First-principles data

When the reaction Ru(tmm)(CO)3 → Ru(tmm)(CO)2* + CO (Ru(tmm)(CO)3 = tricarbonyl(trimethylenemethane)ruthenium) at a full inhibitor layer of aniline (bound by aniline + OH* → C6H6N* + H2O; 4.2 per nm²), less one molecule per cell, on amorphous HfO2 with 6.7 OH per nm² (1.19 nm² cell) is calculated with rev-vdW-DF2//r2SCAN+rVV10 (remark: not checked against measurements; from a constrained structure, not a true saddle; one patch of a glass that a learned potential made), the transition-state energy (relative to the separated reactants) is 2.16 eV, the activation barrier (from the adsorbed state) is 2.47 eV and the shift of the transition-state energy by the inhibitor (inhibited less uninhibited surface, each at its best site) is 1.27 eV.

When a carbon–silicon divacancy (VC–VSi) in 4H-SiC [P63mc, hexagonal] (on the hexagonal site of C and the quasi-cubic site of Si, net spin 0 μB at charge -2 and 1 μB at charge -3) is calculated with hybrid DFT (HSE06), the transition level above valence band (-2/-3) is 3.06 eV and the transition level below conduction band (-2/-3) is 0.08 eV.

When B4-type AlN with 25% of its cation sites occupied by La, columnar dopant ordering along the c axis (stress-free, Al36La12N48 cell, single domain) is calculated with DFT (r2SCAN) (remark: the same calculation in r2SCAN+rVV10 missed its lab check), the piezoelectric constant d33 is 3.2 pm/V, the piezoelectric constant d31 is -1.7 pm/V, the piezoelectric constant d15 is -6.8 pm/V and the piezoelectric constant d33,f of a clamped film (along c) is 2.37 pm/V.

When the gas-phase reaction AlCl2(NEt2) → AlCl(NEt2) + Cl is calculated with ωB97M-V//PBE0-D3(BJ) (remark: not checked against measurements), the bond dissociation enthalpy at 298 K is 506.1 kJ/mol, the Gibbs energy of reaction at 298 K and 1 bar is 464 kJ/mol, the Gibbs energy of reaction at 500 K and 1 bar is 434 kJ/mol and the Gibbs energy of reaction at 700 K and 1 bar is 404 kJ/mol.

When the reaction CHCHCO* + O* → CCHCO* + OH* on the Ru(0001) surface is calculated with RPBE//rev-vdW-DF2, the activation barrier from the separately adsorbed reactants is 1.54 eV.

We ran r2SCAN + a Boltzmann size-effect model on Heusler MgNi2In ((110) top surface, current along [1-10], single crystal with fully diffuse surfaces) (remark: not checked against measurements; its bulk resistivity comes from a calculation that missed its lab check) and found that its thin-film resistivity at 295 K (5 nm thick) is 13.5 μΩ cm, its thin-film resistivity at 295 K (10 nm thick) is 9.98 μΩ cm and its thin-film resistivity at 295 K (20 nm thick) is 8.11 μΩ cm.

When Al2Ti [Cmmm, orthorhombic] (0.2 at.% excess Ti, with the a axis shorter than b) is calculated with PBEsol + dilute-defect thermodynamics (remark: the same calculation in r2SCAN missed its lab check on diffusion in compounds), the effective activation energy at 300 °C of diffusion by the Al vacancy, formation plus migration (along a) is 2.42 eV, the effective activation energy at 300 °C of diffusion by the Ti vacancy, formation plus migration (along a) is 4.54 eV, the effective activation energy at 300 °C of diffusion by the Al antisite-vacancy pair, formation plus migration (along a) is 6.57 eV, the effective activation energy at 300 °C of diffusion by the Ti antisite-vacancy pair, formation plus migration (along a) is 2.48 eV and the effective activation energy at 300 °C of diffusion by the Al interstitial, formation plus migration (along a) is 4.34 eV.

We ran ωB97M-V/C-PCM//B3LYP-D4 on the aqueous oxidation of the Si-H bond of Si(OH)F2-H by peracetic acid (3 further explicit waters, etchant at 1 mol/L, multistep oxidation) (remark: this method missed its lab check; probably too high, as this functional overestimates saddles with a long O-O bond) and found that its Gibbs energy barrier at 25 °C (largest rise from the reactants or any minimum reached first) is 88.9 kJ/mol and its log10 of the Eyring rate per bond in s⁻¹ (25 °C, 1 mol/L of etchant) is -2.8.

We ran DD-r2SCAN on S on Si's site next to interstitial F in diamond cubic Si [Fd-3m] (in its lowest form at each charge) and found that its lowest principal value of the elastic dipole (positive if it expands the crystal) (charge 0) is -0.9 eV, its middle principal value of the elastic dipole (positive if it expands the crystal) (charge 0) is 1.1 eV and its highest principal value of the elastic dipole (positive if it expands the crystal) (charge 0) is 17.5 eV.

We ran RPBE on O diffusion along the Σ13 (510)[001] symmetric tilt grain boundary in bcc Mo (remark: the same calculation in r2SCAN missed its lab check; the saddle lies below the minimum in this method, so it's no true barrier) and found that its activation energy in the easiest direction minus the bulk's is 0.68 eV and its activation energy in the easiest direction minus the bulk's, plus the segregation energy is -1.84 eV.

We ran r2SCAN+rVV10 on the P42/nmc tetragonal modification of Hf0.5Zr0.5O2 (clamped to the polar phase's (001) plane at +1% biaxial strain, in its own lowest orientation, one quasi-random Hf16Zr16O64 cell) and found that its density is 8.145 g/cm³ and its effective polar phonon frequency is 140 cm-1.

We ran hybrid DFT (HSE06) on NbRu [P4/mmm, tetragonal] (r2SCAN structure) (remark: the lattice has imaginary phonons at 295 K in one or more functionals) and found that its ballistic conductance per area (across the (001) plane) is 1.42 ×10¹⁵ S/m², its ballistic conductance per area (across the (100) plane) is 1.17 ×10¹⁵ S/m², its ballistic conductance per area (across the (110) plane) is 1.18 ×10¹⁵ S/m², its ballistic conductance per area (across the (101) plane) is 1.38 ×10¹⁵ S/m² and its ballistic conductance per area (across the (111) plane) is 1.35 ×10¹⁵ S/m².

We ran PBE0-D3(BJ)//ωB97X-D3(BJ) on the unimolecular decomposition of BH2Br(g) to BH2(g) and Br(g) (remark: not checked against measurements) and found that its bond dissociation energy at 0 K is 4.54 eV.

We ran r2SCAN with a full core hole on an O atom (neighbours Zn at 1.95 Å (which has 5 O), Zn at 1.98 Å (4 O), Zn at 2.07 Å (5 O), In at 2.24 Å (6 O)) in amorphous InZnO_x (In/Zn = 1/1) (defect-free, quenched sample 2, 1 eV broadening, energy scale calibrated to ZnO's measured peak) (remark: not checked against measurements; a learned potential made the glass) and found that its peak cross-section of the O K-edge absorption (1st of 2 peaks) is 0.98 Mb and its peak cross-section of the O K-edge absorption (2nd of 2 peaks) is 1.16 Mb.

We ran RPBE//r2SCAN+rVV10 on the reaction Al(acac)* + F* + Sn(acac)2(g) → Al(acac)2* + SnF(acac)(g) at a top Al atom (originally bonded to 2 O and 2 F) on amorphous Al2O3 with 7.2 F per nm² (1.11 nm² cell) (remark: not checked against measurements; crowded by its periodic images; one patch of a glass that a learned potential made; the surface is metastable, as it has a lower form) and found that its reaction energy of the ligand's uptake is 0.77 eV.

When Cd substituting for Zr (CdZr) in monoclinic ZrO2 [P21/c, monoclinic] (charge -2, atom: O with 2 Zr at 1.97 to 2.07 Å and 1 Cd at 2.20 Å, 2.2 Å from the defect) is calculated with HSE06 ΔSCF on r2SCAN geometries (remark: such values missed their lab check), the core-level O 1s binding-energy shift (relative to the same site in the perfect crystal) is -0.85 eV and the core-level O 1s binding-energy shift (relative to the mean over O's sites in the perfect crystal) is -1.10 eV.

When the reaction Si-N + H2 → Si-H + H-N of one molecule with one Si-N bond in amorphous Si2N2O (mean over 3 typical bonds) is calculated with PBE0-D3(BJ) on r2SCAN+rVV10 geometries (remark: barely checked against measurements; a learned potential made the glass; probably about 0.2 eV too low, to judge by coupled cluster on molecules; at some sites the attacked bond doesn't fully break), the transition-state energy (relative to the free gas and the empty glass) is 2.70 eV and the activation barrier (from the molecule's lowest state beside the bond) is 2.24 eV.

We ran DD-r2SCAN on an oxygen–zinc divacancy (VO–VZn) in InGaZnO4 [P2/m, monoclinic] (with its cations ordered, in its lowest form at each charge) (remark: not checked against measurements) and found that its transition level above valence band (+1/0) is 1.17 eV, its pressure coefficient of the transition level's height above the valence band (+1/0) is -9 meV/GPa and its pressure coefficient of the transition level's depth below the conduction band (+1/0) is 32 meV/GPa.

When gaseous CHF3⁺ (doublet, cation of: trifluoromethane) is calculated with ωB97X-D3(BJ), the Hirshfeld charge on the C atom is 0.40 e, the Hirshfeld charge on the H atom is 0.30 e, the Hirshfeld charge on each F atom is 0.10 e, the Hirshfeld spin population on the C atom is 0.18, the Hirshfeld spin population on the H atom is 0.42 and the Hirshfeld spin population on each F atom is 0.14.

We ran r2SCAN+rVV10 on the reaction Al (adatom) + Ge (top layer) → Al (top layer) + Ge (adatom) (incorporation of an adatom) on adsorbate-free Ge(001)-(2×1) (2.56 nm² cell) and found that its mean length of the Al atom's bonds to the host (as an adatom) is 2.62 Å and its mean length of the Al atom's bonds to the host (in the top layer) is 2.46 Å.

When the reaction Si-C + H2O → Si-OH + H-C of one molecule with one Si-C bond in hydrogenated amorphous silicon carbonitride (SiCN:H) with 21% H (modelled as Si46N32C26H28) (mean over 3 typical bonds) is calculated with r2SCAN+rVV10 (remark: barely checked against measurements; the glass is a bond-switching model; this glass's gap and easiest reactions may be those of defects; probably about 0.2 eV too low, to judge by coupled cluster on molecules; many such bonds gave no path), the transition-state energy (relative to the free gas and the empty glass) is 1.60 eV.

When gaseous Mo(NtBu)2Cl2 (name: bis(tert-butylimido)dichloromolybdenum) is calculated with ωB97X-D3(BJ), the Mo-N distance (center to ligand) is 1.703 Å, the Mo-Cl distance (center to ligand) is 2.288 Å, the Cl-Mo-Cl angle is 119 degrees, the Cl-Mo-N angle is 107 degrees and the N-Mo-N angle is 110 degrees.

When monoclinic (P21/c) HfO2 with Sc on 6.25% of the cation sites and compensating vacancies on 1.56% of the O sites (clamped to the polar phase's (001) plane at +1% biaxial strain, in its own lowest orientation, one quasi-random Hf30Sc2O63 cell) is calculated with r2SCAN+rVV10 (remark: not checked against measurements), the shortest edge of the pseudocubic cell is 5.069 Å, the middle edge of the pseudocubic cell is 5.213 Å and the longest edge of the pseudocubic cell is 5.276 Å.

When a surface Si atom (bonded to Si and 2 Ge; 0.9 Å below the surface's top heavy atom; one of 2 alike) of clean Si0.5Ge0.5(100)-p(2×2) with buckled dimers is calculated with r2SCAN ΔSCF on r2SCAN+rVV10 geometries (remark: one random arrangement of the alloy), the initial-state part of the Si 2p3/2 shift (relative to the substrate's own line) is 0.43 eV.

When the band of the O-H stretch of weakly hydrogen-bonded OH bonded to Si (one mode per cell) at the reacting site before the step O-H* + Ru(EtCp)(dmpd) → O-Ru(EtCp)* + Hdmpd (dmpd = 2,4-dimethylpentadienyl) on α-cristobalite SiO2(101) with 4.9 single silanols per nm² (1.6 nm² cell) is calculated with DFT (PBEsol), the mean length of the stretching bonds is 0.985 Å.

We ran RPBE//rev-vdW-DF2 on the Al3Ta(1 0 3) surface [I4/mmm, tetragonal] (outer planes as cut: Ta/Al/Al/Al at depths of 0.0/0.6/1.1/1.7 Å, axes: 3.8 × 3.8 × 8.6 Å) (remark: not checked against measurements) and found that its work function is 3.68 eV. When Al3Ta (phase not stated) is measured, the work function is 3 eV (1500 K, approximate).

When W substituting for Cu at the Σ5 (310)[001] symmetric tilt grain boundary in θ-CuAl2 (substituting for Cu 1.3 Å from the boundary plane, one solute atom per 0.91 nm²) is calculated with DFT (r2SCAN) (remark: not checked against measurements; the solute relaxes over 1 Å off that site), the segregation energy from a substitutional site in bulk CuAl2 (negative if bound) is -0.30 eV.

When the etch step *PtBr + *Br → PtBr2(g) (the Pt is an adatom, and takes Br from the terrace) on Pt(111) with 3.7×10¹⁴ cm⁻² Br adsorbed on the terrace (1.07 nm² cell) is calculated with RPBE//r2SCAN+rVV10 (remark: not checked against measurements; its electronic state is in doubt; other bonds change too; the open-shell product is less sure), the reaction energy (to the separated products) is 1.27 eV, the desorption energy of the gaseous product is 1.67 eV and the desorption energy of the gaseous product (from its lowest adsorbed form found) is 1.71 eV.

We ran DFT (r2SCAN) on Pd/Si-terminated Fe2P-type Pd2Si(0001) under a thin melt-quenched Al2O3 layer (layer of 52 atoms per nm², mean of 2 samples, cut with its top layer 1.75 Å above the next (Pd/Si) layer, termination variant 1, 145 Å² surface cell) (remark: not checked against measurements; a learned potential made the layer) and found that its fraction of reflected electrons that keep their in-plane wavevector is 0.52 and its fraction of electrons reflected into another band is 0.41.

We ran r2SCAN+rVV10 on an F atom (bonded to N; one of 3 alike) of intact adsorbed NF3 on clean (100) surface of TiN (coverage 0.86 per nm²) (remark: at best metastable, as a reacted form is lower) and found that its bond length F-N is 1.39 Å and its height above the adsorbate-free surface's top heavy atom is 2.8 Å.

We ran binary-encounter-Bethe (BEB) theory on Hartree-Fock orbitals with an ωB97M-V threshold on gaseous ZrCl(NMe2) (name: chloro(dimethylamido)zirconium) (remark: not checked against measurements; Hartree-Fock's electronic state may differ from DFT's; a ground state's spin is unsure) and found that its total electron-impact ionization cross section at 50 eV is 15.3 Å², its total electron-impact ionization cross section at 70 eV is 15.9 Å², its total electron-impact ionization cross section at 100 eV is 15.3 Å², its total electron-impact ionization cross section at 200 eV is 11.9 Å², its total electron-impact ionization cross section at 500 eV is 6.93 Å² and its total electron-impact ionization cross section at 1000 eV is 4.18 Å².

We ran ωB97M-V//ωB97X-D3(BJ) on gaseous Co(NO) (name: nitrosylcobalt) (remark: a ground state's spin is unsure; spin-contaminated; lacks the spin-orbit correction; a species has a lower electronic state than the one used; not a one-electron transition, so may not be a spectrum's first strong band) and found that its vertical ionization energy is 8.02 eV.